Simulation summary

O_i near the a-HfO2/1L-MoS2 interface (d = 3.7 Å from interface 2 into a-HfO2, first shell: 1 Hf / 1 O (charge +1), 3 Hf (charge -2)) was studied in HSE06+D3(BJ) (remark: one site in one model; a metastable level; not converged with the cell's size; its depth differs with its charge; this method missed its lab check), where its transition level above valence band of monolayer MoS2 (-1/-2) equals 0.66 eV, its transition level below conduction band of monolayer MoS2 (-1/-2) equals 1.46 eV, its transition level above valence band of amorphous HfO2 (-1/-2) equals 1.53 eV and its transition level below conduction band of amorphous HfO2 (-1/-2) equals 4.03 eV.
an S vacancy with added Cl near the interface of amorphous SiO2 on monolayer MoS2 (located in the single layer of MoS2, 1.5 Å off interface #1) was studied in HSE06+D3(BJ) (remark: one site in one model; this method missed its lab check), where its transition level above valence band of monolayer MoS2 (+1/0) equals 1.40 eV and its transition level above valence band of monolayer MoS2 (0/-1) equals 2.05 eV.